DFT results

compound, space group, case, theory, remark, result
FeW, "Pm-3m, cubic", -, PBE, -, magnetic moment 0.91 μB/atom
Na3ClI2, "P-3m1, trigonal", "neutral interstitial sodium (Na_i), simulation box of 24 atoms", LDA, doubtful, net spin moment of the cell 0.000 μB; largest spin moment on one atom 0.000 μB
silicon disulfide, -, "selenium at the sulfur position (Se_S) in a sheet, site fraction 1/24", r2SCAN+D3(BJ), -, ionization potential 5.68 eV
GaAl2Sb3, "P3m1, trigonal", "(11-20) facet, 4.4 Å thin film", LDA, -, ionization potential 5.10 eV